First-principles data

NaOH in Pbcm was studied in HSE06, of the electrons alone, at long wavelengths, where its birefringence equals 0.010 and its refractive index equals 1.497. Measurements on NaOH (orthorhombic, Cmcm) find a refractive index of 1.472 (at 589 nm, greatest principal value).
TiOF2 in Cc was studied in r2SCAN, of the electrons alone, where its birefringence equals 0.523 and its refractive index equals 1.948.
Within r2SCAN, of the electrons alone, at long wavelengths, Zn2LiCl5 in P2_1 is found to have a birefringence of 0.020 and a refractive index of 1.686.
Within HSE06, of the electrons alone, at long wavelengths, KCuO2 in Cmcm is found to have a birefringence of 0.878 and a refractive index of 1.849.
Ga3K2Se4 in P-6m2 was studied in r2SCAN, of the electrons alone, at long wavelengths, where its birefringence equals 0.289 and its refractive index equals 2.335.
spinel Sc2MgSe4 in Fd-3m was studied in r2SCAN, of the electrons alone, at long wavelengths, where its birefringence equals 0.000 and its refractive index equals 2.577.
TaRhO4 in P-42_1m was studied in r2SCAN, of the electrons alone, at long wavelengths, where its birefringence equals 0.061 and its refractive index equals 2.755.
Within r2SCAN, of the electrons alone, at long wavelengths, calcite-type ScBO3 is found to have a birefringence of 0.085 and a refractive index of 1.905. Experiment gives it a refractive index of 1.872 (calcite type, in the basal plane).
CsGe2SiP3 in Pmc2_1 was studied in r2SCAN, of the electrons alone, at long wavelengths, where its birefringence equals 0.663 and its refractive index equals 2.635.
Within r2SCAN, of the electrons alone, at long wavelengths, Na2WSe4 in Pnma is found to have a birefringence of 0.099 and a refractive index of 2.192.
InOI in Pmmn was studied in r2SCAN, of the electrons alone, where its birefringence equals 0.358 and its refractive index equals 2.169.
Sn2SeI2 in R-3m was studied in r2SCAN, of the electrons alone, at long wavelengths, where its birefringence equals 0.745 and its refractive index equals 3.229.